{"compound": "K2Zr5S8", "space_group": "P-3m1", "method": "a learned potential, on a structure that the potential relaxed and DFT didn't", "V_MLIP (MLIP-relaxed geometry, not DFT-relaxed) [Å³ per atom]": 20.74, "MLIP formation energy (MLIP-relaxed structure, no DFT relaxation) [eV atom⁻¹]": -1.732, "MLP-predicted formation energy with respect to competing phases for a structure relaxed by the MLP only, without DFT [meV atom⁻¹]": 86}
{"compound": "ZrPd2", "space_group": "I4/mmm", "method": "a learned potential, on a structure that the potential relaxed and DFT didn't", "V_MLIP (MLIP-relaxed geometry, not DFT-relaxed) [Å³ per atom]": 16.74, "MLIP formation energy (MLIP-relaxed structure, no DFT relaxation) [eV atom⁻¹]": -0.822, "MLP-predicted formation energy with respect to competing phases for a structure relaxed by the MLP only, without DFT [meV atom⁻¹]": 7}
{"compound": "Li3Pd3InGaGe4", "space_group": "Pbam", "method": "a learned potential, on a structure that the potential relaxed and DFT didn't", "V_MLIP (MLIP-relaxed geometry, not DFT-relaxed) [Å³ per atom]": 16.01, "MLIP formation energy (MLIP-relaxed structure, no DFT relaxation) [eV atom⁻¹]": -0.433, "MLP-predicted formation energy with respect to competing phases for a structure relaxed by the MLP only, without DFT [meV atom⁻¹]": 47}
{"compound": "Ge4Ir2S5", "space_group": "Cmc21", "method": "a learned potential, on a structure that the potential relaxed and DFT didn't", "V_MLIP (MLIP-relaxed geometry, not DFT-relaxed) [Å³ per atom]": 17.75, "MLIP formation energy (MLIP-relaxed structure, no DFT relaxation) [eV atom⁻¹]": -0.529, "MLP-predicted formation energy with respect to competing phases for a structure relaxed by the MLP only, without DFT [meV atom⁻¹]": 20}
{"compound": "YAlS3", "space_group": "P63/mmc", "method": "a learned potential, on a structure that the potential relaxed and DFT didn't", "V_MLIP (MLIP-relaxed geometry, not DFT-relaxed) [Å³ per atom]": 18.42, "MLIP formation energy (MLIP-relaxed structure, no DFT relaxation) [eV atom⁻¹]": -1.392, "MLP-predicted formation energy with respect to competing phases for a structure relaxed by the MLP only, without DFT [meV atom⁻¹]": 500}
{"compound": "Li12BeTe3F8", "space_group": "I-43m", "method": "a learned potential, on a structure that the potential relaxed and DFT didn't", "V_MLIP (MLIP-relaxed geometry, not DFT-relaxed) [Å³ per atom]": 12.61, "MLIP formation energy (MLIP-relaxed structure, no DFT relaxation) [eV atom⁻¹]": -2.450, "MLP-predicted formation energy with respect to competing phases for a structure relaxed by the MLP only, without DFT [meV atom⁻¹]": 69}
{"compound": "NaInTa2O6", "space_group": "Imma", "method": "a learned potential, on a structure that the potential relaxed and DFT didn't", "V_MLIP (MLIP-relaxed geometry, not DFT-relaxed) [Å³ per atom]": 14.32, "MLIP formation energy (MLIP-relaxed structure, no DFT relaxation) [eV atom⁻¹]": -2.621, "MLP-predicted formation energy with respect to competing phases for a structure relaxed by the MLP only, without DFT [meV atom⁻¹]": 98}
{"compound": "Sr3BeTiN4", "space_group": "Pnna", "method": "a learned potential, on a structure that the potential relaxed and DFT didn't", "V_MLIP (MLIP-relaxed geometry, not DFT-relaxed) [Å³ per atom]": 15.16, "MLIP formation energy (MLIP-relaxed structure, no DFT relaxation) [eV atom⁻¹]": -1.144, "MLP-predicted formation energy with respect to competing phases for a structure relaxed by the MLP only, without DFT [meV atom⁻¹]": 38}